* SrCa4Fe2O8 [I4/mmm]: PBE+U maximum local spin moment 3.000 μB
* Si1 Ti1 [Cmmm], -2.4% uniaxial strain parallel to [001]: PBEsol a 3.641 Å, b 4.173 Å, cell parameter along the c axis 3.699 Å, mass per unit volume 4.489 g/cm^3, mean nearest-neighbour distance 2.595 Å, distance from silicon to the closest atom in its first coordination shell 2.595 Å; vs experiment: unstrained Si1 Ti1 (FeB type, Pnma): density 4.34 g/cm³
* F1 H2 La1 [P6/mmm], -3% uniaxial strain parallel to [11-20]: GW (G0W0 from PBE) computed bandgap 3.58 eV
* ordered Ta1.5Nb0.5O5 [Pm], (001)-plane biaxial strain: -1.6%: LDA a 3.789 Å, b 3.746 Å, cell parameter along the c axis 13.06 Å, mass per unit volume 7.126 g/cm^3, mean nearest-neighbour distance 1.904 Å, distance from niobium to the closest atom in its first coordination shell 1.865 Å
* Bi3 Sb1 Te6, ultrathin sheet, strained -2.4% along both in-plane axes: PBEsol computed bandgap 0.99 eV
* sinoite (Si2N2O): PBEsol computed minimum direct band gap 4.839 eV
* CdZnO2 [P-4m2], +2.4% biaxial strain in the (001) plane: PBEsol (remark: without LO-TO splitting) ω_max(Γ) 474 cm^-1
* Ba2 Cu3 O8 Y1 [P4/mmm], at p = 8 GPa: MACE-MPA-0 (machine-learned potential) V/N 12.2 Å3/atom
* Ge1 Pt1 W1 [P-62m]: rSCAN DOS near E_F (about ±0.2 eV) 0.582 states/eV per atom
* Ga2 In1 O6 Sc1 [P3m1], (0001)-plane biaxial strain: +1%: PBEsol strain perpendicular to the (0001) plane -0.773 %
* Al2 As2 In1 Sb1 [P3m1]: HSEsol computed bandgap 1.02 eV
* H1 Li1 O10 P3 V1 [C2]: r2SCAN net spin moment 0.12 μB/atom